First-principles data

## LiNbO3-type O3PbZn, temp. 300 K
r2SCAN results
size of cubic forces relative to harmonic forces in per cent for classical thermal motion: 17
percent of heat-carrying phonon scattering due to four-phonon processes: 10
coherence contribution to lattice thermal conductivity in percent: 6

## HSeY in P-6m2, temp. 600 K
r2SCAN results
size of cubic forces relative to harmonic forces in per cent for classical thermal motion: 20
percent of heat-carrying phonon scattering due to four-phonon processes: 23
coherence contribution to lattice thermal conductivity in percent: 1

## ordered Cd0.5Zn0.5S in Pna21, temp. 300 K
r2SCAN results
size of cubic forces relative to harmonic forces in per cent for classical thermal motion: 22
percent of heat-carrying phonon scattering due to four-phonon processes: 19
coherence contribution to lattice thermal conductivity in percent: 1

## In2O7Si2 in Fd-3m, temp. 600 K
r2SCAN results
size of cubic forces relative to harmonic forces in per cent for classical thermal motion: 14
percent of heat-carrying phonon scattering due to four-phonon processes: 23
coherence contribution to lattice thermal conductivity in percent: 51

## BaC2N2O2 in R-3c, temp. 300 K
r2SCAN results
size of cubic forces relative to harmonic forces in per cent for classical thermal motion: 11
percent of heat-carrying phonon scattering due to four-phonon processes: 20
coherence contribution to lattice thermal conductivity in percent: 16

## Al2P2Sr in P63/mmc, temp. 300 K
r2SCAN results
size of cubic forces relative to harmonic forces in per cent for classical thermal motion: 17
percent of heat-carrying phonon scattering due to four-phonon processes: 5
coherence contribution to lattice thermal conductivity in percent: 1

## Gd3(BO3)2F3 in C2/c, at 300 K
r2SCAN results
size of cubic forces relative to harmonic forces in per cent for classical thermal motion: 13
percent of heat-carrying phonon scattering due to four-phonon processes: 9
coherence contribution to lattice thermal conductivity in percent: 23

## defect chalcopyrite Ga2HgSe4, temp. 300 K
r2SCAN+rVV10 results
size of cubic forces relative to harmonic forces in per cent for classical thermal motion: 20
percent of heat-carrying phonon scattering due to four-phonon processes: 15
coherence contribution to lattice thermal conductivity in percent: 3

## La2O4Pd in P4/ncc, temp. 600 K
r2SCAN results
size of cubic forces relative to harmonic forces in per cent for classical thermal motion: 25
percent of heat-carrying phonon scattering due to four-phonon processes: 7
coherence contribution to lattice thermal conductivity in percent: 13

## F6GeMg in R-3, temp. 300 K
r2SCAN results
size of cubic forces relative to harmonic forces in per cent for classical thermal motion: 16
percent of heat-carrying phonon scattering due to four-phonon processes: 12
coherence contribution to lattice thermal conductivity in percent: 4

## Ba3GdInS6 in R-3c, temp. 600 K
r2SCAN+rVV10 results
size of cubic forces relative to harmonic forces in per cent for classical thermal motion: 25
percent of heat-carrying phonon scattering due to four-phonon processes: 7
coherence contribution to lattice thermal conductivity in percent: 24

## BrLa3O4 in Cmcm, temp. 600 K
r2SCAN results
size of cubic forces relative to harmonic forces in per cent for classical thermal motion: 21
percent of heat-carrying phonon scattering due to four-phonon processes: 19
coherence contribution to lattice thermal conductivity in percent: 18

## Mg2S3Sr in P-3m1, temp. 300 K
r2SCAN results
size of cubic forces relative to harmonic forces in per cent for classical thermal motion: 18
percent of heat-carrying phonon scattering due to four-phonon processes: 12
coherence contribution to lattice thermal conductivity in percent: 6

## ZnSnO2 in C2/m, at 300 K
r2SCAN results
size of cubic forces relative to harmonic forces in per cent for classical thermal motion: 20
percent of heat-carrying phonon scattering due to four-phonon processes: 24
coherence contribution to lattice thermal conductivity in percent: 16

## AgBO2 in I-42d, temp. 600 K
r2SCAN results
size of cubic forces relative to harmonic forces in per cent for classical thermal motion: 19
percent of heat-carrying phonon scattering due to four-phonon processes: 18
coherence contribution to lattice thermal conductivity in percent: 19

## Ca2AlTaO6 in P21/c, at 300 K
r2SCAN results
size of cubic forces relative to harmonic forces in per cent for classical thermal motion: 13
percent of heat-carrying phonon scattering due to four-phonon processes: 6
coherence contribution to lattice thermal conductivity in percent: 9

## Ge2SbSe3 in P21/m, at 600 K
r2SCAN+rVV10 results
size of cubic forces relative to harmonic forces in per cent for classical thermal motion: 29
percent of heat-carrying phonon scattering due to four-phonon processes: 21
coherence contribution to lattice thermal conductivity in percent: 16

## O9P2SnSr2 in C2/c, temp. 600 K
r2SCAN results
size of cubic forces relative to harmonic forces in per cent for classical thermal motion: 19
percent of heat-carrying phonon scattering due to four-phonon processes: 28
coherence contribution to lattice thermal conductivity in percent: 49

## η-Mn3N2 in I4/mmm, temp. 600 K
r2SCAN results
size of cubic forces relative to harmonic forces in per cent for classical thermal motion: 24
percent of heat-carrying phonon scattering due to four-phonon processes: 21
coherence contribution to lattice thermal conductivity in percent: 2

## Ca2GaO6V in P21/c, temp. 300 K
r2SCAN results
size of cubic forces relative to harmonic forces in per cent for classical thermal motion: 15
percent of heat-carrying phonon scattering due to four-phonon processes: 9
coherence contribution to lattice thermal conductivity in percent: 26

## BiGa2S4 in P4/nnc, temp. 600 K
r2SCAN results
size of cubic forces relative to harmonic forces in per cent for classical thermal motion: 25
percent of heat-carrying phonon scattering due to four-phonon processes: 14
coherence contribution to lattice thermal conductivity in percent: 10

## spinel CdDy2S4, temp. 300 K
r2SCAN+rVV10 results
size of cubic forces relative to harmonic forces in per cent for classical thermal motion: 20
percent of heat-carrying phonon scattering due to four-phonon processes: 11
coherence contribution to lattice thermal conductivity in percent: 3

## Ca2Ge in Pnma, at 600 K
r2SCAN results
size of cubic forces relative to harmonic forces in per cent for classical thermal motion: 25
percent of heat-carrying phonon scattering due to four-phonon processes: 15
coherence contribution to lattice thermal conductivity in percent: 26

## Al2Mg3N4 in C2/c, temp. 300 K
r2SCAN results
size of cubic forces relative to harmonic forces in per cent for classical thermal motion: 13
percent of heat-carrying phonon scattering due to four-phonon processes: 10
coherence contribution to lattice thermal conductivity in percent: 10